r2SCAN predicts that MgNiP (P63/mmc) has a net moment of 0.00 μB/atom.
r2SCAN+rVV10 predicts that ThOTe (P4/nmm) has a net moment of 0.00 μB/atom.
r2SCAN+U gives K₂Ni₃O₂(AsO₄)₂ (#166) (remark: the magnetic order is undecided) a net moment of 0.10 μB/atom.
r2SCAN gives FeSi₄P₄ (#1) a net moment of 0.00 μB/atom.
r2SCAN gives V3Mo2GaC4 (P-6m2) a net moment of 0.00 μB/atom.
r2SCAN+U+rVV10 gives VReF6 (R-3) a net moment of 0.00 μB/atom.
r2SCAN+rVV10 predicts that KI₂ (#139) has a net moment of 0.00 μB/atom.
r2SCAN gives CaPbFe2O5 (Amm2) a net moment of 0.00 μB/atom.